{"compound": "gas-phase abstraction Ru(cymene)(tmm) + H → Ru(cyclo[C(CH(CH2)(CH3))CHCHC(CH3)CHCH])(tmm) + H2", "system": "cymene: p-cymene, tmm: trimethylenemethane", "method": "PW6B95-D3(BJ)//ωB97X-D3(BJ)", "remark": "the same calculation in ωB97M-V missed its lab check on transition metals' reaction enthalpies", "ΔH of reaction at 298 K [kJ mol⁻¹]": -11.0}
{"compound": "gas-phase reaction SiMe4 + H2O → SiMe3(OH) + CH4", "method": "r2SCAN-D4//PBE0-D3(BJ)", "enthalpy change of the reaction at 298 K [kJ mol⁻¹]": -105.7}
{"compound": "gas-phase reaction Al(CH3CH(CH3)O)(CH3)2 + cyclo[OSiH2OSiH2] → Al(OSiH2OSiH2OCH(CH3)2)(CH3)2", "system": "second reactant: a molecular model of a siloxane ring of two Si; surface modeled: silica", "method": "PBE0-D3(BJ)//ωB97X-D3(BJ)", "remark": "not checked against measurements; the new group bends back onto the metal, which a surface may not allow; the bond is only partly broken in the product", "ΔH of reaction at 298 K [kJ mol⁻¹]": -217.7}
{"compound": "gas-phase reaction Si(CH3)3(OCH3) + SiF(OH)(OSiH3)2 → Si(CH3)3(OSiF(OSiH3)2) + CH3OH", "system": "second reactant: a molecular model of a silanol beside a fluoride; surface modeled: silica", "method": "r2SCAN-D4//ωB97X-D3(BJ)", "remark": "not checked against measurements", "ΔH of reaction at 298 K [kJ mol⁻¹]": -23.8}
{"compound": "the gas-phase reaction Si(CH3)3(N(CH3)2) → Si(CH3)3(NCH3) + CH3", "method": "ωB97M(2)//PBE0-D3(BJ)", "molar reaction enthalpy at 298 K [kJ mol⁻¹]": 358.0}
{"compound": "metathesis reaction Co(CH2CHCH2)(CO)3 + SiH2Cl2 → CoH(CO)3 + SiHCl2CH2CHCH2 in the gas phase", "method": "PW6B95-D3(BJ)//ωB97X-D3(BJ)", "remark": "not checked against measurements", "ΔH of reaction at 298 K [kJ mol⁻¹]": 46.9}
{"compound": "gas-phase reaction MoHCp(CO)3 → MoH(CO)3 + Cp", "method": "PBE0-D3(BJ)", "remark": "not checked against measurements", "molar reaction enthalpy at 298 K [kJ mol⁻¹]": 483.9, "entropy of reaction at 298 K and 1 bar [J/(mol K)]": 210}
{"compound": "gas-phase reaction HN(CH3)2 + cyclo[NHSiH2NHSiH2] → CH3N(CH3)SiH2NHSiH2NH2", "system": "second reactant: a molecular model of a silazane ring of two Si; surface modeled: silicon nitride", "method": "PBE0-D3(BJ)//ωB97X-D3(BJ)", "remark": "not checked against measurements; a structure keeps a stray imaginary mode", "ΔH of reaction at 298 K [kJ mol⁻¹]": -94.8}
{"compound": "gas-phase reaction Al(CH3)Cl2 → Al(CH3)Cl + Cl", "method": "r2SCAN+rVV10//PBE0-D3(BJ)", "remark": "not checked against measurements", "molar reaction enthalpy at 298 K [kJ mol⁻¹]": 489.4}
{"compound": "the gas-phase reaction Sb(NEt2)3 → Sb(NHEt)(NEt2)2 + C2H4", "method": "CCSD(T)//PBE0-D3(BJ)", "remark": "not checked against measurements", "enthalpy change of the reaction at 298 K [kJ mol⁻¹]": 73.9}
{"compound": "gas-phase reaction Al(N(CH3)2)3 → Al(CH3NCH2)(N(CH3)2)2 + H", "method": "r2SCAN-D4//PBE0-D3(BJ)", "remark": "not checked against measurements", "molar reaction enthalpy at 298 K [kJ mol⁻¹]": 358.3}
{"compound": "gas-phase reaction AlCl3 + H2S → AlCl2(SH) + HCl", "method": "ωB97M-V//PBE0-D3(BJ)", "remark": "not checked against measurements", "enthalpy change of the reaction at 298 K [kJ mol⁻¹]": 41.6, "free energy change ΔG for the reaction at 298 K, 1 bar [kJ mol⁻¹]": 40, "free energy change ΔG for the reaction at 500 K, 1 bar [kJ mol⁻¹]": 38, "free energy change ΔG for the reaction at 700 K, 1 bar [kJ mol⁻¹]": 36}